DFT results

Q: What does PBE give for silver-site lithium (Li_Ag) (14-fold site) in InAg₄Mg₃ (R-3m, No. 166) (1 in 16)?
A: The DOS within ~0.4 eV of EF is 0.256 states/eV per atom.

Task: estimate the r2SCAN result for a neutral rhodium-on-molybdenum antisite defect (Rh_Mo) in RhMo (R-3m, No. 166) (under -1% of biaxial strain in the (0001) plane ({111} on the underlying cubic axes), 32-atom cell).
Answer: DOS within ~0.4 eV of EF 0.920 states/eV per atom

Q: What does r2SCAN give for carbon-site boron (B_C) in NbVCN (R3m, No. 160) (1 in 7)?
A: The DOS within ~0.4 eV of EF is 0.444 states/eV per atom.

Task: estimate the LDA result for a neutral magnesium monovacancy (V_Mg) in CsCl-type RhMg (Pm-3m, No. 221) (32-atom cell).
Answer: DOS within ~0.4 eV of EF 0.826 states/eV per atom

Task: estimate the PBEsol result for Mn substituting for Sn in SnGe (R-3m) (1 in 14).
Answer: DOS within ~0.4 eV of EF 0.198 states/eV per atom, spin polarisation in the vicinity of the Fermi level -0.22 %, net spin magnetization integrated over the cell 3.162 μB and max. atomic spin moment ms 3.159 μB

Task: estimate the revPBE result for RuSc (R-3m, No. 166).
Answer: DOS within ~0.4 eV of EF 0.885 states/eV per atom

Task: estimate the r2SCAN result for N substituting for Si (next to 1 C) in Si7C (P-43m) (1 in 28) (remark: doubtful).
Answer: DOS within ~0.4 eV of EF 0.119 states/eV per atom

Q: What does LAK give for In substituting for Sn in α-SnO (P4/nmm) (25% In)?
A: The DOS within ~0.4 eV of EF is 0.149 states/eV per atom.

Task: estimate the LDA result for magnesium-site aluminum (Al_Mg) in ordered Mg₀.₅Zn₀.₅Ag₃ (P4/mmm, No. 123) (1 in 4).
Answer: DOS within ~0.4 eV of EF 0.276 states/eV per atom

Q: What does LDA give for a neutral rhenium monovacancy (V_Re) in MoRe₃O₁₂ (Im-3m, No. 229) (32-atom cell) (remark: doubtful)?
A: The DOS within ~0.4 eV of EF is 0.424 states/eV per atom.

Task: estimate the LDA result for sulfur-site iodine (I_S) in VMoS₂Se₂ (P-6m2, No. 187) (1 in 8) (remark: doubtful).
Answer: DOS within ~0.4 eV of EF 0.362 states/eV per atom

Q: What does LAK give for iron-site zinc (Zn_Fe) (site 3 of 4) in Ni₃Fe₅ (C222, No. 21) (under +2% of biaxial strain in the (001) plane ({110} on the underlying cubic axes), 20% Zn)?
A: The DOS within ~0.4 eV of EF is 0.620 states/eV per atom, the spin polarisation in the vicinity of the Fermi level is -57.95 %, the net spin magnetization integrated over the cell is 13.22 μB and the max. atomic spin moment ms is 2.995 μB.

Q: What does RPBE give for aluminum-site iron (Fe_Al) in Al₄CuPt (I422, No. 97) (1 in 16)?
A: The DOS within ~0.4 eV of EF is 0.428 states/eV per atom, the spin polarisation in the vicinity of the Fermi level is -11.85 %, the net spin magnetization integrated over the cell is 2.729 μB and the max. atomic spin moment ms is 2.712 μB.

Task: estimate the PBE result for platinum-site gold (Au_Pt) (5-fold site) in Pt₂MoSi₃ (Pmc2₁, No. 26) (1 in 8).
Answer: DOS within ~0.4 eV of EF 0.242 states/eV per atom

Task: estimate the LDA result for a neutral Se vacancy in TiSSe (P-3m1) (24-atom cell) (remark: doubtful).
Answer: DOS within ~0.4 eV of EF 0.433 states/eV per atom

Q: What does AM05 give for Al substituting for Ni (4-fold site) in SrHfNi2Bi2 (R3m) (12.5% Al)?
A: The DOS within ~0.4 eV of EF is 0.355 states/eV per atom.